Relaxed structures from a DFT study of these cases:
- solid MnSn(C12H26N2)(C5H5)(CO)2 (C12H26N2 has SMILES CC([N-]C(C)(C)C)C(C)[N-]C(C)(C)C); molecular crystal, an ordered model of a disordered crystal
- gaseous MnSn(C12H26N2)(C5H5)(CO)2 (C12H26N2 has SMILES CC([N-]C(C)(C)C)C(C)[N-]C(C)(C)C); an ordered model of a disordered crystal

They can include metastable forms, forms that only their symmetry keeps from distorting, and reference structures, such as a clean host or a free molecule. Many lattices were held, and may come from another functional.

The crystal (MnSn(C12H26N2)(C5H5)(CO)2), relaxed in rev-vdW-DF2 with the lattice free:
{"group": "P2_1/c", "cell": {"a": 6.483, "b": 17.808, "c": 17.687, "beta": 95.43}, "sites": [["C", "4e", 0.0226, 0.72, 0.9555], ["C", "4e", 0.0765, 0.2471, 0.1125], ["C", "4e", 0.0879, 0.5545, 0.9126], ["C", "4e", 0.1192, 0.1672, 0.5171], ["C", "4e", 0.1274, 0.1799, 0.8569], ["C", "4e", 0.1638, 0.6491, 0.8164], ["C", "4e", 0.1875, 0.0962, 0.9686], ["C", "4e", 0.2383, 0.5718, 0.393], ["C", "4e", 0.2625, 0.0049, 0.1841], ["C", "4e", 0.2751, 0.6643, 0.2057], ["C", "4e", 0.2754, 0.1211, 0.8947], ["C", "4e", 0.2762, 0.2203, 0.6272], ["C", "4e", 0.3033, 0.1668, 0.5679], ["C", "4e", 0.3405, 0.5748, 0.102], ["C", "4e", 0.3609, 0.1326, 0.3209], ["C", "4e", 0.3921, 0.512, 0.3711], ["C", "4e", 0.4185, 0.6012, 0.1819], ["C", "4e", 0.4731, 0.0442, 0.189], ["C", "4e", 0.4904, 0.1573, 0.9141], ["H", "4e", 0.0088, 0.2051, 0.1474], ["H", "4e", 0.028, 0.6558, 0.657], ["H", "4e", 0.0303, 0.073, 0.9561], ["H", "4e", 0.0908, 0.1317, 0.4672], ["H", "4e", 0.1133, 0.2278, 0.8955], ["H", "4e", 0.1144, 0.6435, 0.2044], ["H", "4e", 0.138, 0.551, 0.4351], ["H", "4e", 0.1385, 0.589, 0.3421], ["H", "4e", 0.1689, 0.0247, 0.2289], ["H", "4e", 0.1745, 0.0153, 0.1287], ["H", "4e", 0.1762, 0.7339, 0.9822], ["H", "4e", 0.1785, 0.1446, 0.0069], ["H", "4e", 0.179, 0.5551, 0.0997], ["H", "4e", 0.1832, 0.2018, 0.8041], ["H", "4e", 0.2565, 0.0889, 0.3393], ["H", "4e", 0.2765, 0.7129, 0.167], ["H", "4e", 0.2845, 0.5561, 0.6912], ["H", "4e", 0.2854, 0.0533, 0.9992], ["H", "4e", 0.296, 0.1549, 0.2655], ["H", "4e", 0.3221, 0.6218, 0.4169], ["H", "4e", 0.3234, 0.6847, 0.2635], ["H", "4e", 0.3448, 0.6215, 0.0613], ["H", "4e", 0.3647, 0.1791, 0.3621], ["H", "4e", 0.3899, 0.2332, 0.6747], ["H", "4e", 0.3971, 0.6165, 0.5592], ["H", "4e", 0.4371, 0.529, 0.0828], ["H", "4e", 0.44, 0.1324, 0.5627], ["H", "4e", 0.449, 0.1045, 0.1753], ["H", "4e", 0.449, 0.6784, 0.638], ["H", "4e", 0.4801, 0.2045, 0.9542], ["H", "4e", 0.4991, 0.0017, 0.9217], ["Mn", "4e", 0.04, 0.1345, 0.6268], ["N", "4e", 0.289, 0.0573, 0.8422], ["N", "4e", 0.4157, 0.5373, 0.2348], ["O", "4e", 0.1819, 0.5035, 0.9412], ["O", "4e", 0.3091, 0.6611, 0.7825], ["Sn", "4e", 0.2415, 0.0586, 0.726]]}

A free molecule (19 C, 31 H, 1 Mn, 2 N, 2 O and 1 Sn atoms), relaxed in rev-vdW-DF2:
56
pbc="F F F"
H 0.59 0.501 2.86
H -0.627 -0.054 4.044
H -0.689 1.611 3.402
H -2.467 -1.484 -0.01
H -3.065 -2.103 1.557
H -1.935 -3.077 0.577
H -0.911 3.377 -0.389
H -2.617 3.579 -0.857
H -1.67 2.237 -1.536
H -4.396 2.03 -0.006
H -3.492 0.678 -0.745
H -3.969 0.608 0.972
H -2.85 2.29 2.645
H -3.264 3.622 1.546
H -1.566 3.378 2.043
H 1.734 -2.549 -1.141
H 3.008 -3.139 -0.039
H 2.755 -1.391 -0.235
H 2.494 -1.156 2.249
H 2.746 -2.91 2.476
H 1.3 -2.126 3.153
H -0.1 -3.924 1.845
H 1.416 -4.559 1.174
H 0.107 -4.046 0.075
H -2.409 0.074 2.328
H -0.788 -1.917 2.529
H 4.1 1.09 -3.873
H 2 2.607 -4.643
H 3.138 -1.29 -2.996
H -0.265 1.168 -4.255
H 0.451 -1.241 -3.243
O 4.126 1.206 -0.396
O 1.217 4.005 -1.74
C 3.162 1.191 -1.071
C 1.418 2.854 -1.87
N -1.235 0.95 0.807
N 0.203 -1.369 0.745
Sn 0.311 0.341 -0.387
C -0.472 0.566 3.145
C -2.187 -2.055 0.889
C -1.839 2.837 -0.625
C -3.613 1.276 0.172
C -2.5 2.862 1.773
C 2.241 -2.363 -0.18
C 1.987 -2.133 2.293
C 0.62 -3.814 1.021
C -1.357 0.08 1.988
C -1.003 -1.374 1.59
C -2.28 1.956 0.545
C 1.234 -2.401 0.973
C 3.054 0.798 -3.837
C 1.945 1.597 -4.244
C 2.546 -0.463 -3.379
C 0.748 0.839 -4.037
C 1.129 -0.429 -3.497
Mn 1.792 1.16 -2.187

A free molecule (19 C, 31 H, 1 Mn, 2 N, 2 O and 1 Sn atoms), relaxed in rev-vdW-DF2:
56
pbc="F F F"
H 0.652 2.09 2.006
H -0.025 3.719 1.718
H 1.602 3.3 1.114
H -1.771 1.267 -1.863
H -2.425 2.872 -1.426
H -3.27 1.387 -0.913
H 3.233 0.342 -1.361
H 3.211 0.9 -3.052
H 1.981 -0.252 -2.488
H 1.471 2.512 -3.871
H 0.225 1.332 -3.373
H 0.137 3.022 -2.812
H 3.212 2.732 -0.564
H 1.986 3.886 -1.164
H 3.229 3.262 -2.269
H -2.305 -2.033 1.136
H -2.707 -1.829 2.863
H -1.01 -1.756 2.34
H -2.481 0.436 3.981
H -1.878 1.831 3.057
H -0.777 0.483 3.447
H -3.859 1.386 1.389
H -4.305 -0.035 2.355
H -3.977 -0.218 0.611
H -0.165 3.269 -0.714
H -1.931 2.451 0.971
H 0.921 -3.329 -2.712
H -1.309 -2.995 -1.21
H 2.656 -4.847 -1.287
H -0.954 -4.289 1.131
H 1.499 -5.448 1.08
O 1.749 -2.558 3.026
O 4.068 -1.966 -0.488
C 1.573 -2.589 1.863
C 2.949 -2.227 -0.239
N 0.815 1.399 -0.684
N -1.303 0.446 0.749
Sn 0.376 -0.476 0.007
C 0.588 2.914 1.277
C -2.282 1.837 -1.07
C 2.577 0.629 -2.195
C 0.825 2.193 -3.038
C 2.576 2.994 -1.423
C -2.039 -1.489 2.057
C -1.809 0.737 3.161
C -3.669 0.311 1.526
C -0.034 2.409 -0.032
C -1.441 1.811 0.214
C 1.676 1.804 -1.811
C -2.19 0.021 1.849
C 0.755 -3.726 -1.714
C -0.419 -3.547 -0.916
C 1.667 -4.533 -0.963
C -0.24 -4.24 0.312
C 1.059 -4.848 0.288
Mn 1.307 -2.76 0.124

A free molecule (19 C, 31 H, 1 Mn, 2 N, 2 O and 1 Sn atoms), relaxed in rev-vdW-DF2:
56
pbc="F F F"
H 0.062 2.299 1.888
H -1.397 3.33 1.943
H -0.044 3.741 0.853
H -2.629 0.037 -1.137
H -3.842 1.119 -0.394
H -3.62 -0.541 0.223
H 2.051 1.811 -2.214
H 1.256 2.134 -3.774
H 1.006 0.571 -2.965
H -1.213 2.567 -3.916
H -1.479 0.968 -3.166
H -2.243 2.423 -2.474
H 1.056 3.921 -1.262
H -0.699 4.241 -1.383
H 0.303 4.237 -2.85
H -0.516 -2.817 1.603
H -0.426 -2.701 3.383
H 0.76 -1.833 2.383
H -1.031 -0.54 4.566
H -1.52 0.887 3.623
H 0.166 0.308 3.546
H -3.411 -0.625 2.6
H -2.77 -1.99 3.537
H -2.94 -2.134 1.767
H -2 2.661 -0.365
H -2.516 1.213 1.701
H 1.639 -2.567 -3.152
H 0.085 -3.313 -1.061
H 4.226 -2.905 -2.42
H 1.699 -4.099 0.953
H 4.266 -3.858 0.109
O 3.573 -1.13 2.177
O 4.163 0.342 -1.773
C 3.114 -1.315 1.11
C 3.453 -0.435 -1.248
N -0.249 1.555 -0.775
N -1.06 -0.212 1.141
Sn 0.547 -0.218 -0.137
C -0.623 2.911 1.279
C -3.096 0.334 -0.185
C 1.129 1.654 -2.792
C -1.331 2.039 -2.957
C 0.156 3.751 -1.873
C -0.296 -2.14 2.445
C -0.885 -0.013 3.609
C -2.678 -1.445 2.585
C -1.256 2.049 0.178
C -2.02 0.845 0.784
C -0.085 2.241 -2.07
C -1.235 -0.93 2.419
C 1.99 -2.929 -2.189
C 1.173 -3.319 -1.082
C 3.355 -3.113 -1.803
C 2.02 -3.748 -0.024
C 3.377 -3.614 -0.468
Mn 2.486 -1.703 -0.496
